Crystal, Space group, System, Method, Calculated E_gap [eV]
ScVSe2Te2, P-6m2, -, rVV10, 0.00
cubic perovskite PbTiO3, -, at 8 GPa, GLLB-SC, 3.00